formula & space group & observed & method & result \\
\hline
SrMgCo2F8 & P2/m & - & r²SCAN+U & elastic tensor component C11 71.8 GPa; elastic tensor component C12 52.2 GPa; elastic tensor component C13 52.5 GPa; elastic tensor component C22 172 GPa; elastic tensor component C23 49.6 GPa; elastic tensor component C33 88.3 GPa \\
Ta₂IrGa₃ & P6₃/mmc & - & r²SCAN & imaginary part of the interband dielectric function at 3 eV 18; imaginary part of the interband dielectric function at 5 eV 14 \\
Ba8GeN2 & C2/m & - & r²SCAN+rVV10 & main component Vzz of the EFG tensor at Ge -10.1 ×10²¹ V/m²; η of the EFG at Ge 0.25; magnitude of CQ(Ge) 47.9 MHz; position of the highest-frequency peak in the germanium NQR spectrum 7.94 MHz; main component Vzz of the EFG tensor at N -0.55 ×10²¹ V/m²; η of the EFG at N 0.56 \\
Ba₂YNbO₆ & Pn3̄ & Ba2YNbO6 (Fm-3m): density = 6.11 g/cm³ & r²SCAN & ΔE_hull 0.0 meV per atom; cohesive energy per atom 6.56 eV/atom; ρ 6.06 g/cc \\
Ca₃SbO₆ & R3̄ & - & r²SCAN & ρλ figure of merit along the worst transport axis 54.3 ×10⁻¹⁶ Ω m²; transport spin polarization -100 % \\
LaY₂Ni₂B₂N₃ & I4/mmm & - & r²SCAN & CIELAB lightness L* 60; colour parameter a* -2; b* coordinate in CIELAB colour space -2; CIELAB chroma 3 \\
RbCO₂N₅ & Cc & - & r²SCAN & O–N nearest-neighbor distance 1.22 Å; first-neighbor distance r(N–N) 1.32 Å; C–N nearest-neighbor distance 1.33 Å; Rb–O nearest-neighbor distance 2.94 Å \\
Cu₂AuSi & Pmmm & - & r²SCAN & electron occupation of the 3d subshell per copper atom 9.7; barycentre of the filled part of the Cu 3d band referenced to the Fermi energy -3.30 eV; electron occupation of the 5d subshell per gold atom 9.7; barycentre of the filled part of the Au 5d band referenced to the Fermi energy -5.35 eV; electron occupation of the 3p subshell per silicon atom 3.1; barycentre of the filled part of the Si 3p band referenced to the Fermi energy -4.65 eV \\
KCe₂CuS₄ & Cmcm & - & r²SCAN shifted to the HSE06 gap & calculated energy difference ΔE (absorption onset minus band gap) 0.68 eV; direct absorption onset at α = 10 μm⁻¹ 4.18 eV; 589 nm absorption coefficient due to k-conserving transitions 0.15 per μm; η_max of an ideal 0.5 μm thick solar cell (direct transitions only) 11.7 % \\
Zr3Ni6P5 & Pmmn & - & r²SCAN & electron occupation of the 4d subshell per zirconium atom 3.2; barycentre of the filled part of the Zr 4d band referenced to the Fermi energy -3.17 eV; electron occupation of the 3d subshell per nickel atom 8.9; barycentre of the filled part of the Ni 3d band referenced to the Fermi energy -2.61 eV; electron occupation of the 3p subshell per phosphorus atom 3.8; barycentre of the filled part of the P 3p band referenced to the Fermi energy -5.14 eV \\
ThTiPt₄Al₂ & R3̄m & - & r²SCAN & Th-6d N(EF) per eV per Th atom 0.38; Th-5f N(EF) per eV per Th atom 0.12; Ti-3d N(EF) per eV per Ti atom 0.51; Pt-5d N(EF) per eV per Pt atom 0.22; Al-3p N(EF) per eV per Al atom 0.22 \\
LiLa₂Rh₄As₃ & P4̄m2 & - & r²SCAN & ρλ figure of merit along the worst transport axis 54.6 ×10⁻¹⁶ Ω m² \\